DFT results

compound & space group & case & method & result \\
\hline
LiRu9Pd2 & P-6m2 & spin-orbit: if heavy & DFT-r2SCAN & smallest principal value of the phonon-limited resistivity tensor at 300 K 9.77 micro-ohm cm; ρ_max/ρ_min over crystal directions 4.63; phonon-limited resistivity at 77 K from the Ziman formula (r2SCAN, including any spin-orbit correction) 1.54 micro-ohm cm; phonon-limited TCR at 300 K (r2SCAN, including any SOC correction) 0.378 % per K; r2SCAN Drude scattering time τ of electrons at 300 K, including any SOC correction 9.1 fs; plasma frequency (r2SCAN, with any SOC correction) 6.37 eV \\
Zr3B2N2 & P-6m2, #187 & spin-orbit: if heavy & DFT-r2SCAN & smallest principal value of the phonon-limited resistivity tensor at 300 K 20.30 micro-ohm cm; ρ_max/ρ_min over crystal directions 1.68; phonon-limited resistivity at 77 K from the Ziman formula (r2SCAN, including any spin-orbit correction) 1.98 micro-ohm cm; phonon-limited TCR at 300 K (r2SCAN, including any SOC correction) 0.455 % per K; r2SCAN Drude scattering time τ of electrons at 300 K, including any SOC correction 13.7 fs; plasma frequency (r2SCAN, with any SOC correction) 3.58 eV \\
ordered NiIn0.5Ga0.5 & Pmm2, #25 & spin-orbit: if heavy & DFT-r2SCAN & smallest principal value of the phonon-limited resistivity tensor at 300 K 3.17 micro-ohm cm; ρ_max/ρ_min over crystal directions 10.12; phonon-limited resistivity at 77 K from the Ziman formula (r2SCAN, including any spin-orbit correction) 1.17 micro-ohm cm; phonon-limited TCR at 300 K (r2SCAN, including any SOC correction) 0.365 % per K; r2SCAN Drude scattering time τ of electrons at 300 K, including any SOC correction 23.2 fs; plasma frequency (r2SCAN, with any SOC correction) 5.17 eV \\
YbNiSi2 & Cmcm, #63 & - & DFT-r2SCAN & smallest principal value of the phonon-limited resistivity tensor at 300 K 16.45 micro-ohm cm; ρ_max/ρ_min over crystal directions 2.16; ρ_ph(77 K) from Ziman's formula with r2SCAN 3.11 micro-ohm cm; r2SCAN phonon-limited TCR at 300 K 0.376 % per K; r2SCAN Drude scattering time τ at 300 K 12.6 fs; ħω_p (r²SCAN) 4.26 eV \\
NiAs-type CrTe & P63/mmc & - & DFT-PBEsol & smallest principal value of the phonon-limited resistivity tensor at 300 K 23.59 micro-ohm cm; average phonon-limited current spin polarization 6 %; abs(mean current spin polarization), e–ph scattering only 6 %; maximum spin polarization of the phonon-limited current over all directions 12 % \\
NaCl-type ScO & - & - & DFT-PBEsol & smallest principal value of the phonon-limited resistivity tensor at 300 K 23.27 micro-ohm cm; ρ_max/ρ_min over crystal directions 1.00; electron-phonon resistivity at 77 K in the Ziman approximation 2.76 micro-ohm cm; temperature coefficient of the phonon-limited resistivity at 300 K 0.391 % per K; electron momentum relaxation time at 300 K (Drude model) 3.4 fs; DFT-PBEsol intraband plasma frequency 7.86 eV \\
Na5Ca2LaN2 & P-3m1, #164 & spin-orbit: if heavy & DFT-r2SCAN & smallest principal value of the phonon-limited resistivity tensor at 300 K 4.51 micro-ohm cm; ρ_max/ρ_min over crystal directions 160.16; phonon-limited resistivity at 77 K from the Ziman formula (r2SCAN, including any spin-orbit correction) 1.15 micro-ohm cm; phonon-limited TCR at 300 K (r2SCAN, including any SOC correction) 0.362 % per K; r2SCAN Drude scattering time τ of electrons at 300 K, including any SOC correction 42.0 fs; plasma frequency (r2SCAN, with any SOC correction) 4.16 eV \\
YCo2Si2 & I4/mmm, #139 & - & DFT-r2SCAN & smallest principal value of the phonon-limited resistivity tensor at 300 K 7.91 micro-ohm cm; ρ_max/ρ_min over crystal directions 2.09; ρ_ph(77 K) from Ziman's formula with r2SCAN 1.20 micro-ohm cm; r2SCAN phonon-limited TCR at 300 K 0.404 % per K; r2SCAN Drude scattering time τ at 300 K 24.1 fs; ħω_p (r²SCAN) 4.09 eV \\
CuGeAsSe & R3m, #160 & - & DFT-r2SCAN & smallest principal value of the phonon-limited resistivity tensor at 300 K 49.60 micro-ohm cm \\
TbVB4 & Pbam & - & DFT-PBEsol & smallest principal value of the phonon-limited resistivity tensor at 300 K 29.31 micro-ohm cm; ρ_max/ρ_min over crystal directions 2.06; electron-phonon resistivity at 77 K in the Ziman approximation 2.67 micro-ohm cm; temperature coefficient of the phonon-limited resistivity at 300 K 0.490 % per K; electron momentum relaxation time at 300 K (Drude model) 34.1 fs; DFT-PBEsol intraband plasma frequency 1.84 eV \\
Dy2MgGe2 & P4/mbm, #127 & - & DFT-PBEsol & smallest principal value of the phonon-limited resistivity tensor at 300 K 31.27 micro-ohm cm; ρ_max/ρ_min over crystal directions 1.52; electron-phonon resistivity at 77 K in the Ziman approximation 6.64 micro-ohm cm; temperature coefficient of the phonon-limited resistivity at 300 K 0.358 % per K; electron momentum relaxation time at 300 K (Drude model) 16.2 fs; DFT-PBEsol intraband plasma frequency 2.73 eV \\
TiAg7Cd3Al3B4 & P3m1, #156 & spin-orbit: if heavy & DFT-r2SCAN & smallest principal value of the phonon-limited resistivity tensor at 300 K 12.95 micro-ohm cm; ρ_max/ρ_min over crystal directions 2.48; phonon-limited resistivity at 77 K from the Ziman formula (r2SCAN, including any spin-orbit correction) 2.24 micro-ohm cm; phonon-limited TCR at 300 K (r2SCAN, including any SOC correction) 0.403 % per K; r2SCAN Drude scattering time τ of electrons at 300 K, including any SOC correction 12.5 fs; plasma frequency (r2SCAN, with any SOC correction) 4.91 eV \\
Sc5PS4 & I4/m & - & DFT-PBEsol & smallest principal value of the phonon-limited resistivity tensor at 300 K 19.29 micro-ohm cm; ρ_max/ρ_min over crystal directions 1.07; electron-phonon resistivity at 77 K in the Ziman approximation 2.38 micro-ohm cm; temperature coefficient of the phonon-limited resistivity at 300 K 0.380 % per K; electron momentum relaxation time at 300 K (Drude model) 7.1 fs; DFT-PBEsol intraband plasma frequency 5.85 eV \\
GdMnNiCu3 & Amm2, #38 & - & DFT-PBEsol & smallest principal value of the phonon-limited resistivity tensor at 300 K 16.09 micro-ohm cm; average phonon-limited current spin polarization -40 %; abs(mean current spin polarization), e–ph scattering only 40 %; maximum spin polarization of the phonon-limited current over all directions 49 % \\
WMn3B4 & Pm, #6 & - & DFT-PBEsol & smallest principal value of the phonon-limited resistivity tensor at 300 K 24.01 micro-ohm cm; average phonon-limited current spin polarization -39 %; abs(mean current spin polarization), e–ph scattering only 39 %; maximum spin polarization of the phonon-limited current over all directions 52 % \\
ScZrFe4 & F-43m, #216 & - & DFT-PBEsol & smallest principal value of the phonon-limited resistivity tensor at 300 K 20.21 micro-ohm cm; average phonon-limited current spin polarization -18 %; abs(mean current spin polarization), e–ph scattering only 18 %; maximum spin polarization of the phonon-limited current over all directions 18 % \\
Ba3LaO4 & C2/m, #12 & - & DFT-r2SCAN & smallest principal value of the phonon-limited resistivity tensor at 300 K 30.73 micro-ohm cm \\
ZrB2 & I41/amd & - & DFT-r2SCAN & smallest principal value of the phonon-limited resistivity tensor at 300 K 6.01 micro-ohm cm; ρ_max/ρ_min over crystal directions 1.06; ρ_ph(77 K) from Ziman's formula with r2SCAN 0.22 micro-ohm cm; r2SCAN phonon-limited TCR at 300 K 0.560 % per K; r2SCAN Drude scattering time τ at 300 K 116 fs; ħω_p (r²SCAN) 2.60 eV \\
Cu6Zn2Al & Immm, #71 & - & DFT-PBEsol & smallest principal value of the phonon-limited resistivity tensor at 300 K 3.68 micro-ohm cm; ρ_max/ρ_min over crystal directions 1.08; electron-phonon resistivity at 77 K in the Ziman approximation 0.63 micro-ohm cm; temperature coefficient of the phonon-limited resistivity at 300 K 0.361 % per K; electron momentum relaxation time at 300 K (Drude model) 16.7 fs; DFT-PBEsol intraband plasma frequency 8.73 eV \\
YRh2Si2 & I4/mmm, #139 & - & DFT-r2SCAN & smallest principal value of the phonon-limited resistivity tensor at 300 K 12.05 micro-ohm cm; ρ_max/ρ_min over crystal directions 2.16; ρ_ph(77 K) from Ziman's formula with r2SCAN 2.19 micro-ohm cm; r2SCAN phonon-limited TCR at 300 K 0.395 % per K; r2SCAN Drude scattering time τ at 300 K 14.0 fs; ħω_p (r²SCAN) 4.31 eV \\
SrPtSb2 & Cmcm, #63 & - & DFT-r2SCAN & smallest principal value of the phonon-limited resistivity tensor at 300 K 22.47 micro-ohm cm \\
Li2Ni9Ga6Ge2 & R-3m, #166 & - & DFT-r2SCAN & smallest principal value of the phonon-limited resistivity tensor at 300 K 6.44 micro-ohm cm; ρ_max/ρ_min over crystal directions 5.66; ρ_ph(77 K) from Ziman's formula with r2SCAN 2.10 micro-ohm cm; r2SCAN phonon-limited TCR at 300 K 0.367 % per K; r2SCAN Drude scattering time τ at 300 K 16.8 fs; ħω_p (r²SCAN) 4.51 eV \\
CoNi2Cu & P4/mmm, #123 & - & DFT-PBEsol & smallest principal value of the phonon-limited resistivity tensor at 300 K 2.65 micro-ohm cm; average phonon-limited current spin polarization 88 %; abs(mean current spin polarization), e–ph scattering only 88 %; maximum spin polarization of the phonon-limited current over all directions 89 % \\
Pd6Zn7 & Immm, #71 & - & DFT-PBEsol & smallest principal value of the phonon-limited resistivity tensor at 300 K 3.89 micro-ohm cm; ρ_max/ρ_min over crystal directions 2.02; electron-phonon resistivity at 77 K in the Ziman approximation 1.04 micro-ohm cm; temperature coefficient of the phonon-limited resistivity at 300 K 0.352 % per K; electron momentum relaxation time at 300 K (Drude model) 20.4 fs; DFT-PBEsol intraband plasma frequency 6.52 eV \\